Computed values

[r2SCAN+rVV10] orthorhombic Al2InAsSb2(010) slab [Imm2], 6.5 Å slab: calculated band gap = 0.40 eV
[r2SCAN] trigonal ordered Hf0.5Zr0.5As0.5P0.5 [P-3m1]: volume = 19.1 Å³/atom
[PBEsol] triclinic Ni8Pd2CoMn [P-1]: mean distance from Mn to its 12 nearest neighbours = 2.539 Å
[PBEsol] monoclinic Ga2Rb2As2O [C2/m]: formation energy = -0.86 eV/atom
[SevenNet-0 (machine-learned potential)] Cd2Hg2Zn3Te7 [Cm], Bi substituting for Te (site 2 of 7), 1 in 21: substitution energy = 0.95 eV
[PET-OMat-S (machine-learned potential)] rhombohedral SnGe4Si9 [R3m], neutral germanium vacancy (next to 1 Si and 3 Sn), 42-site supercell, all Δμ = 0 relative to the elemental phases: formation energy = 0.31 eV
[HSE06] hexagonal Cu2AuY3Mg3(10-10) slab [P-62m], 6.4 Å slab: calculated band gap = 0.00 eV
[HISS] monoclinic Al4Ca5 [C2/m], neutral aluminum vacancy (next to 2 Al), supercell of 36 atoms: density of states within about 0.4 eV of the Fermi level = 0.488 states/eV per atom
[TPSS] trigonal W4Nb2C3N3 [P3m1], tantalum on the niobium site (next to 6 C), 25% Ta substitution: density of states within about 0.4 eV of the Fermi level = 0.266 states/eV per atom
[HSE06] ScZrCu10 [Pmmm], neutral B interstitial, 24-atom cell, from the pure elements (remark: doubtful: it includes the strain energy of another functional's geometry): formation energy = 0.52 eV
[r2SCAN] cubic CdSe [Fm-3m], arsenic on the cadmium site, substitution level 1/16: density of states within about 0.4 eV of the Fermi level = 0.099 states/eV per atom
[r2SCAN] triclinic CrTi3Zr2N6 [P-1], scandium on the zirconium site, substitution level 1/4: density of states within about 0.4 eV of the Fermi level = 0.364 states/eV per atom, spin polarisation near the Fermi level = -13.15 %, net spin moment of the cell = 3.798 μB, largest spin moment on one atom = 2.322 μB